cubic CaTiO3 (space group Pm-3m)
functional: revPBE
E_f: -2.92 eV atom⁻¹
observed: CaTiO3 (Pnma): formation enthalpy = -1660.6 kJ/mol, or -3.4422 eV/atom (298 K)